HfZrTiTe3S3 (P1) was studied in BEEF-vdW, where its average volume per atom equals 28.3 Å³/atom.

Within DFT (PBEsol), Sc2Se2Te (Immm) is found to have an average volume per atom of 25.8 Å³/atom.